Computed values

[rVV10] PbAs₂Se₂Te₂ (R3̄m, #166), 2D sheet, 1-layer: cleavage energy = 0.4 J/m^2
[PBE+D3(BJ)] NbS₂ (niobium disulphide) (R3̄m, #166), 2D sheet, 4-layer stack: cleavage energy = 0.5 J/m^2
[r²SCAN+D3(BJ)] ordered GaSe₀.₂₅S₀.₇₅ (Cm, #8), 2D sheet, 1-layer: cleavage energy = 0.3 J/m^2
[PET-MAD-S 1.6+D3(BJ) (machine-learned potential)] ordered In₀.₅Ga₀.₅O (R3m, #160), 2D sheet, 3-layer stack: cleavage energy = 0.6 J/m^2
[PBE+D3(BJ)] CuSe (copper monoselenide) (P4/nmm, #129), 2D sheet, 3-layer stack: cleavage energy = 0.8 J/m^2
[rev-vdW-DF2] 2H-molybdenum ditelluride, 2D sheet, 3-layer stack: cleavage energy = 0.4 J/m^2
[PBE+D3(BJ)] ordered GaSe₀.₅S₀.₅ (P3̄m1, #164), 2D sheet, 2-layer stack: cleavage energy = 0.3 J/m^2
[LDA] TaAsCl (R3m, #160), 2D sheet, 2-layer stack: cleavage energy = 0.2 J/m^2
[PBE+D3(BJ)] SnSSe (Cm, #8), 2D sheet, 1-layer: cleavage energy = 0.3 J/m^2
[rev-vdW-DF2] BAs (P63/mmc), sheet, 2 layers (remark: doubtful: differences from other cells or methods may come from unequal k-meshes, smearings or other settings): cleavage energy = 0.3 J/m^2
[optB88-vdW] BN (boron nitride) (Fmm2, #42), 2D sheet, 1-layer: cleavage energy = 0.4 J/m^2
[PBE+D3(BJ)] Bi2Sb2SeTe5 (Cm), sheet, 1 layer: cleavage energy = 0.4 J/m^2